Calculated properties

1. BaCa3Sn4Zn4 (space group C2/m): r2SCAN (remark: doubtful: it includes the strain energy of another functional's geometry) mixing energy relative to BaZnSn and CaZnSn in the P63/mmc structure 15.54 meV/atom